With HSE06 on r2SCAN geometries, we obtain for an O atom (bonded to 3 In and 1 Zn; 3.61 Å from the defect) at an O vacancy holding two H (charge 0; as two H on metals; the missing O was bonded to 1 In and 3 Zn; nearest metals In at 2.0 Å, Zn at 2.1 Å, Zn at 2.1 Å, Zn at 2.3 Å and In at 3.3 Å) in a-InZnO (In:Zn = 1:3) (remark: such values missed their lab check; a learned potential made the glass) a quadrupole coupling C_Q of ¹⁷O of -2.14 MHz.
Calculations on the Re_Al defect in ordered Ga0.875Al0.125As in F-43m, no. 216 (ordered alloy) with r2SCAN with HSE06 band edges (remark: spin-orbit coupling matters here, and is left out; less sure for a partly filled d or f shell) yield a transition level above valence band (+1/0) of 0.32 eV and a transition level below conduction band (+1/0) of 1.16 eV.
With optB88-vdW//rev-vdW-DF2, we obtain for the decomposition of surface-bound COOH to surface-bound COH and oxygen adatom on Ir(100) (remark: the same calculation in rev-vdW-DF2 missed its lab check) an activation barrier from the adsorbed reactant of 0.84 eV.
Calculations on the reaction O-H* + SiH3(NiPr2) → O-SiH3* + HNiPr2 (first ligand exchange) on hydroxylated bixbyite Y2O3(111), with 3.1 bridging OH per nm² (1.94 nm² cell) with transition-state theory on rev-vdW-DF2//r2SCAN+rVV10 (remark: r2SCAN+rVV10 missed its lab check on barriers; a higher saddle may lie on the way; the products lie above the transition state) yield a log10 of the rate constant of crossing the barrier in s⁻¹ (from the adsorbed state, 100 °C) of 1.5, a log10 of the rate constant of crossing the barrier in s⁻¹ (from the adsorbed state, 200 °C) of 3.8, a log10 of the rate constant of crossing the barrier in s⁻¹ (from the adsorbed state, 300 °C) of 5.3 and a log10 of the rate constant of crossing the barrier in s⁻¹ (from the adsorbed state, 400 °C) of 6.4.
With HSE06-D3(BJ)//r2SCAN+rVV10, we obtain for the reaction H* + H* → H2(g) (recombinative desorption) at facing atoms of two dimer rows (Ge-H and Ge-H) on Ge(001)-(2×1):H (2.56 nm² supercell) (remark: not checked against measurements) a reaction energy (to the separated products) of 1.74 eV, a reaction energy (to the adsorbed products, before desorption) of 1.66 eV and a desorption energy of the gaseous product of 0.08 eV.
Calculations on a Ga atom (bonded to 4 O; to 5 O without the defect; 2.58 Å from the defect) at an O vacancy (charge 0; the missing O was bonded to 1 In and 2 Ga; nearest metals Ga at 1.2 Å, In at 2.2 Å, Ga at 2.6 Å, Ga at 2.8 Å and Ga at 3.5 Å) in amorphous In-Ga oxide (In:Ga = 1:2) with LAK on r2SCAN geometries (remark: such values missed their lab check; a learned potential made the glass) yield a quadrupole coupling C_Q of ⁷¹Ga of 28.9 MHz.
Calculations on a Zn atom (bonded to 4 O and 1 H; to 4 O without the defect; 2.11 Å from the defect) at interstitial H (charge -1; as H on metal; nearest metals Zn at 1.7 Å, Zn at 1.7 Å, Zn at 2.1 Å, Zn at 2.6 Å and In at 3.1 Å) in amorphous In-Zn oxide (In:Zn = 1:5) with DFT (r2SCAN) (remark: not checked against measurements; a learned potential made the glass; usually not the lowest form at this charge; without the cell's charged background, about 0.2 eV higher per unit of positive charge; with the core hole its sign may differ) yield an initial-state Zn 1s binding-energy shift (relative to its element's mean in the defect-free film) of -0.25 eV and an initial-state Zn 1s binding-energy shift (relative to the same atom without the defect) of -0.08 eV.
With DD-PBE0 on HSE06 geometries, we obtain for Cl on O's site next to Ga on Al's site in alpha-Al2O3 in R-3c (charge 0, spin 1/2, about C1 symmetry, nucleus: Al with 5 O at 1.78 to 2.00 Å and 1 Cl at 2.13 Å, 4.18 Å from the atom with the most spin) (remark: this charge is never the stable one; the isotropic part lacks core polarization) an isotropic ²⁷Al hyperfine coupling a of 10.9 MHz and an axial ²⁷Al hyperfine coupling b (A∥ = a + 2b) of 0.65 MHz.
Calculations on the gas-phase reaction Ti(NH2)2I2 + NH3 → Ti(NH2)3I + HI with ωB97M-V//ωB97X-D3(BJ) yield a Eckart tunneling factor at the highest transition state (100 °C) of 1, a Eckart tunneling factor at the highest transition state (200 °C) of 1, a Eckart tunneling factor at the highest transition state (300 °C) of 1 and a Eckart tunneling factor at the highest transition state (400 °C) of 1.
Calculations on the Ag_i defect in Si (charge state +1) with r2SCAN + T-matrix (remark: not checked against measurements) yield a lowest resonant phonon-scattering frequency (sharp or broad, from the scattering phase shifts) of 2.0 THz.
With LAK on r2SCAN geometries, we obtain for an In atom (bonded to 5 O; 3.04 Å from the defect) at interstitial H (charge +1; as a hydroxyl; nearest metals In at 2.6 Å, Ga at 2.7 Å, In at 2.7 Å, In at 2.8 Å and In at 2.8 Å) in amorphous 3:1:1 indium-gallium-zinc oxide (remark: such values missed their lab check, which had only other elements; a learned potential made the glass) a quadrupole coupling C_Q of ¹¹⁵In of 167 MHz.
With HSE06-D3(BJ)//r2SCAN+rVV10, we obtain for the reaction Ta-N-H* + BCl3 → Ta-N-BCl2* + HCl (next cycle's ligand exchange; following N-H* + TaCl5 → N-TaCl4* + HCl and then N-TaCl4* + NH3 → N-TaCl3(NH2)* + HCl and then N-TaCl3(NH2)* + NH3 → N-TaCl2(NH2)2* + HCl and then N-TaCl2(NH2)2* + NH3 → N-TaCl(NH2)3* + HCl and then N-TaCl(NH2)3* + NH3 → N-Ta(NH2)4* + HCl; the grafted Ta is bonded to one NH of the surface) on β-Si3N4(0001) with 6.0 NH2 and 6.0 NH per nm² (1.50 nm² cell) (remark: r2SCAN+rVV10 missed its lab check on barriers) an activation barrier (from the adsorbed state) of 1.00 eV, a transition-state energy (relative to the separated reactants) of -1.23 eV, a reverse barrier (from an intermediate) of 0.82 eV and an overall barrier (largest rise from any state to a later one, desorption included) of 1.57 eV.
With hybrid DFT (HSE06), we obtain for the Rh_Ga defect in GaP (spin state with total moment 0 μB for defect charge +2 and 1 μB for defect charge +1) a transition level above valence band (+2/+1) of 0.07 eV and a transition level below conduction band (+2/+1) of 2.19 eV.
Calculations on gaseous GaH(PH3) (name: hydrido(phosphine)gallium) with G0W0@ωB97X-D3(BJ)//ωB97X-D3(BJ) (remark: not checked against measurements) yield a binding energy of occupied level 2 (counted from the highest, with levels of like energy grouped) of 10.2 eV, a binding energy of occupied level 3 (counted from the highest, with levels of like energy grouped) of 13.6 eV, a binding energy of occupied level 4 (counted from the highest, with levels of like energy grouped) of 14.4 eV, a binding energy of occupied level 5 (counted from the highest, with levels of like energy grouped) of 21.5 eV and a binding energy of occupied level 6 (counted from the highest, with levels of like energy grouped) of 25.4 eV.
With transition-state theory on r2SCAN+rVV10, we obtain for one H2O molecule in GeS2 (amorphous) (at the migration bottleneck of one glass model, centred 2.45 Å from the nearest atom before gas insertion, tightest contact 2.22 Å from guest H to host S) (remark: not checked against measurements; a learned potential made the glass; uncertain by an order of magnitude or more; a real film may be far more permeable) a log10 of the permeability in mol/(m s Pa) (that cell's, dilute gas, 200 °C) of -15.0 and a log10 of the permeability in mol/(m s Pa) (that cell's, dilute gas, 400 °C) of -15.0.
Calculations on an O atom (bonded to 1 In, 1 Ga and 2 Zn at 1.92 to 2.17 Å) in amorphous In-Ga-Zn oxide (In:Ga:Zn = 2:1:3) (defect-free, quenched sample 6) with r2SCAN with semicore states (remark: such values missed their lab check; a learned potential made the glass) yield a quadrupole coupling C_Q of ¹⁷O of -2.43 MHz.